When gaseous Mo(acac)3 (name: tris(acetylacetonato)molybdenum) is calculated with ωB97M-V//ωB97X-D3(BJ), the multiplicity of the electronic ground state is 4.
We ran ωB97M-V//ωB97X-D3(BJ) on gaseous Ni(CH3C(O)O)Cl and found that its ground-state spin multiplicity (2S+1) is 3.
We ran ωB97M-V//ωB97X-D3(BJ) on gaseous Ni(C2H5)Cl2I (remark: spin-contaminated; a ground state's spin is unsure; a species has a lower, rearranged form) and found that its ground-state spin multiplicity (2S+1) is 3.
When gaseous V(HCOO)Cl3 is calculated with ωB97M-V//ωB97X-D3(BJ), the ground-state spin multiplicity (2S+1) is 2.
We ran ωB97M-V//ωB97X-D3(BJ) on gaseous Mo(SiHCl2)I3 and found that its ground-state spin multiplicity (2S+1) is 3.
When gaseous Co(PF3)4 is calculated with ωB97M-V//ωB97X-D3(BJ), the ground-state spin multiplicity (2S+1) is 2.
When gaseous Mo(CH3N(CH3)NH)(N(CH3)2)3 is calculated with ωB97M-V//ωB97X-D3(BJ), the ground-state spin multiplicity (2S+1) is 1.